Computed values

Crystal & Space group & Theory & Result \\
\hline
Rb$_2$NaAlF$_6$ & P$\bar{3}$m1 & HSE06+BSE & binding energy of the lowest zero-momentum exciton 1.964 eV; energy of the lowest optically active exciton 6.518 eV; index of refraction n at a wavelength of 589 nm accounting for electron-hole attraction 1.390 \\
Zr$_3$MoN$_4$ & Pmm2 & rVV10 & density of states within about 0.2 eV of the Fermi energy 0.443 states/eV per atom \\
In$_3$Ga$_2$P$_4$Sb & Cm & r2SCANh & mean atomic volume 24.9 A^3/atom \\
BeCu2SnTe4 & I-4 & PBEsol+D3(BJ) & formation enthalpy -0.09 eV atom⁻¹ \\